Computed values

[phonons alone in PBEsol, at 300 K] CuPd₅Zn₃ (space group I4mm): electron mean free path at 300 K = 35.5 nm
[r2SCAN+U] Bi2CoMnO6 (space group C2/c): ρ = 8.74 g/cm³, energy relative to competing phases = 22 meV per atom
[r2SCAN] LaNa₃O₁₂Ta₄ (space group Im-3): ρ_ph(300 K) along the best-conducting direction (r2SCAN) = 23.36 μΩ·cm, resistivity anisotropy ρ_max/ρ_min (r2SCAN) = 1.00, r2SCAN electron-phonon resistivity at 77 K in the Ziman approximation = 1.99 μΩ·cm, temperature coefficient of the phonon-limited resistivity at 300 K in r2SCAN = 0.464 % per K, τ_Drude (300 K, r2SCAN) = 18.2 fs, intraband plasma energy at the r2SCAN level = 3.39 eV
[HSE06] Cu₈MgO₁₆Y₃ (space group P1): E_f = -1.5 eV/atom
[r2SCAN] ReCoB (space group Pnma), no spin: E_f = -0.2 eV/atom
[r2SCAN] C₄Hf₈N₃ (space group C2/m): E_f = -1.4 eV/atom
[PBEsol] Li₄O₈W₃ (space group R3m): G-modulus = 82 GPa, Young's modulus E = 205 GPa
[G0W0 from r2SCAN (with r2SCAN's spin-orbit coupling added)] Bi₂GeS₄ (space group R-3m): calculated direct QP gap (G₀W₀+SOC) = 0.63 eV, calculated energy difference between the lowest direct and fundamental quasiparticle gaps (G₀W₀ including spin–orbit coupling) = 0.02 eV
[r2SCAN, Reuss's bound at 300 K] Ag₄Zn (space group Pnma): bulk modulus (Reuss bound) at 300 K calculated with r²SCAN = 93.7 GPa
[r2SCAN] CaCo₂Ni₂ (space group I4/mmm), (112) surface: vacuum work function = 3.9 eV
[HSE06] Sc₂Se₃ (space group Fddd): calculated electronic band gap = 1.5 eV [expt.: band gap 2.13 eV]
[HSE06 with independent particles] LaLiO₆Pt₂ (space group Pmn2₁), wavelength: 193: α at 193 nm based on the HSE06 electronic structure = 92.44 per μm, electronic dielectric constant ε_∞ (HSE06, IPA) = 6.98
[r2SCAN+rVV10] NaAlSb4 (space group Pnma): E_f = -0.2 eV/atom
[r2SCAN] Bi₂O₁₂Sr₂Ti₃Zn (space group P4₂cm): magnetization M = 0.0 μB/atom
[r2SCAN] CoFe₂Te₃ (space group Imm2), (001) surface: surface energy = 0.7 J m⁻²
[HSE06] ordered NaMg₀.₅Cd₁.₅AlTe₄ (space group P1): cell volume per atom = 35 Å^3/atom
[a learned potential, on a structure that the potential relaxed and DFT didn't] Ag₂PdPtS₄ (space group C2/m): MLIP-relaxed volume (no DFT relaxation) = 20.13 Å^3/atom, energy of formation ΔE_f from a machine-learned interatomic potential at the geometry optimized with that potential rather than DFT = -0.231 eV/atom, energy relative to competing phases from a machine-learning potential, on a geometry optimized with the potential but not with DFT = 55 meV per atom
[r2SCAN+rVV10] C₂HfN₄ (space group Pnnm): E_f = -0.6 eV/atom
[r2SCAN] Rb2SrBeI4Br2 (space group Cmc21): cell volume per atom = 42 Å^3/atom
[r2SCAN] Re₁₄RuW (space group P-6m2): G-modulus = 175 GPa, Young's modulus E = 454 GPa
[an optimally tuned hybrid with spin-orbit coupling] Ag₂BeGeSe₄ (space group I-4): calculated electronic band gap = 1.9 eV
[DD-r2SCANH with spin-orbit coupling] Na4Ga3Ge3O12Br (space group P-43n): calculated electronic band gap = 6.9 eV
[PBEsol] Nb₆PbTaZr₂ (space group Pmma): bulk modulus B_0 = 142 GPa
[r2SCAN] Hf₂N₃O₂Ta (space group Cmcm): Debye-averaged speed of sound = 3.46 km/s, maximum sound velocity over all directions = 6.53 km/s, minimum sound velocity over all directions = 2.12 km/s, characteristic acoustic impedance of the polycrystalline material = 56.6 MRayl, Cahill–Watson–Pohl κ_L,min at T = 300 K = 1.04 W/mK
[r2SCAN] Rh3Ir2Al5 (space group R-3m): E_f = -1.1 eV/atom
[r2SCAN] CaGa₈Sr₂ (space group Immm), (107) surface: surface energy = 0.8 J m⁻²
[r2SCAN] B₆Be₄O₁₂S (space group I-43m): G-modulus = 143 GPa, Young's modulus E = 348 GPa
[r2SCAN] Mo2Os7C (space group P-6m2): magnetization M = 0.0 μB/atom
[r2SCAN] Fe₃Ga₄Sc₂ (space group Fmmm): magnetization M = 0.6 μB/atom
[r2SCAN] Hf4Ta8BiSb2As (space group Pmm2): ρ = 14.23 g/cm³, energy relative to competing phases = 54 meV per atom, cohesive energy = 6.49 eV/atom, Fermi-level density of states = 0.47 per eV per atom
[PBEsol] InLi₂Pt (space group F-43m): E_f = -0.6 eV/atom
[PBEsol] Ge₃In₃Li₂ (space group Imm2), (051) surface: surface energy = 0.7 J m⁻²